{"compound": "Hf3NbC3N", "space_group": "Amm2", "method": "AM05", "electronic DOS in a window of about ±0.2 eV centered on the Fermi energy [states/eV per atom]": 0.272}
{"compound": "Sb2RuFeO6", "space_group": "Cm", "method": "MACE-MPA-0 (machine-learned potential)", "remark": "doubtful: it relaxed to a cell whose proportions differ from the given one's by over 8%", "VRH shear modulus G [GPa]": 32.12, "Hill Young's modulus EH [GPa]": 83.81, "Poisson's ratio from the Hill-averaged bulk and shear moduli": 0.305, "polycrystalline longitudinal sound velocity [km s⁻¹]": 4.496, "shear sound speed (polycrystalline) [km s⁻¹]": 2.382, "Debye temperature ΘD from the average sound velocity [K]": 324.6}